Computed values

Crystal & Case & Theory & Remark & Phonon thermal conductivity degradation (T = 300 K) [%] & Excess thermal resistivity at 300 K [m K/kW] \\
\hline
β-SiC & Ba_Si center, q = +2, S = 4/2, without phonon–carrier scattering, n_def = 1×10²⁰ cm⁻³ & HSE06 (partly with r²SCAN force constants) + T-matrix and Boltzmann transport & the same calculation in r2SCAN missed its lab check on dopants that give free carriers; the defect's scattering is probably a little low; leaves out scattering by the defect's spin or reorientation; may not be converged in the phonon mesh & 68 & 3.9 \\